DFT results

Compound & Space group & System & Method & Remark & Result \\
\hline
VW3CN3 & P3m1 & - & DFT (PBEsol) & - & elastic stiffness c33 790.8 GPa; elastic stiffness c44 170.7 GPa; Poisson's ratio (Voigt–Reuss–Hill average) 0.263; longitudinal sound velocity v_l (polycrystalline) 6.941 km s⁻¹; v_t (polycrystal) 3.936 km s⁻¹; elastic Debye temperature θ_D 609.9 K \\
AgCdAsS4 & I-4 & - & DFT (PBEsol) & - & wavenumber of the lowest-lying optical phonon at the Brillouin zone centre (negative if imaginary) 51.46 cm-1 \\
15R-ZnS & R3m & (0001) plane strained biaxially by +0.8% & DFT (r2SCAN) & - & E_strained − E_unstrained 1.238 meV/atom; mean in-plane stress σ_∥ (positive = tensile) 1.254 GPa \\
PdPt2As2 & R-3m & - & DFT (LDA) & doubtful: it includes the strain energy of another functional's geometry & heat of formation -0.31 eV/atom \\
N2S3O & Cc & at 2 GPa & r²SCAN+D3(BJ) & without LO-TO splitting & highest optical phonon frequency at Γ 1092 cm-1 \\
Ag2CuAl & P4mm & - & DFT (r2SCAN) & - & lattice constant a 3.019 angstrom; c-axis length 6.641 angstrom; density 8.404 g/cm3; mean nearest-neighbor separation 2.613 angstrom \\
CaAl3Au4 & P4/mmm & - & PET-MAD-S 1.6 (machine-learned potential) & - & V/N 17.8 Å³/atom \\
Ti6Nb2CN & Fm-3m & - & DFT (r2SCAN) & - & near-Fermi-level density of states (DOS, window half-width ≈ 0.4 eV) 0.748 states/eV per atom; maximum phonon frequency at Γ (simulation cell) 603.4 cm-1; Ti3NbN–Ti3NbC mixing energy (Pm-3m endmembers as reference) -9.05 meV/atom \\